Simulation summary

Within AM05, Sc3InSe3S3 (R3) (1 + 1 superlattice) (remark: doubtful: it includes the strain energy of another functional's geometry) is found to have a formation energy per atom of -1.47 eV/atom.

Mn4Al2InGa intermetallic (P4/mmm) ((1+1) SL) was studied in DFT-LDA (remark: doubtful: it includes the strain energy of another functional's geometry), where its formation energy per atom equals -0.07 eV/atom.

Within WC, VNbLaSi2C (P4/mmm) ((2+2) SL) (remark: doubtful: it includes the strain energy of another functional's geometry) is found to have a formation energy per atom of -0.62 eV/atom.

Within vdW-DF, NbMoN2 (P63/mmc) is found to have a formation energy per atom of -0.97 eV/atom.